sodium vanadium tungsten sulfide NaVW2S6 [P6_3/mcm, no. 193]
functional: r²SCAN+rVV10
ΔEf: -1.1 eV atom⁻¹